Simulation summary

Q: What does r²SCAN give for the (110) surface of Ba3Ag2Zn4 (C2/m) (8.6 Å film)?
A: The nearest-neighbor distance averaged over all atoms is 2.836 angstrom, the film thickness (nucleus to nucleus) is 7.255 angstrom and the closest atom–atom distance is 2.543 angstrom.

Task: estimate the GGA-PBEsol result for a (001) surface slab of MnAsSe (≈8-Å-thick layer with the outermost As substituted by P, indices in the ordered crystal's lattice basis).
Answer: nearest-neighbor distance averaged over all atoms 2.268 angstrom, out-of-plane distance between the outermost atoms 6.428 angstrom and minimum distance d_min from a substitution site to any atom in the rest of the slab 2.129 angstrom

Task: estimate the r2SCAN+D3(BJ) result for a 2D sheet of FeRhSe2 (#115) (2-layer-thick film).
Answer: nearest-neighbor distance averaged over all atoms 2.359 angstrom, out-of-plane distance between the outermost atoms 8.158 angstrom and average interlayer spacing 5.351 angstrom

Q: What does r2SCAN+D3(BJ) give for a 2D sheet of Sc4C2F3 (#164) (1L nanosheet)?
A: The nearest-neighbor distance averaged over all atoms is 2.230 angstrom, the out-of-plane distance between the outermost atoms is 10.25 angstrom and the a-axis lattice constant is 3.273 angstrom.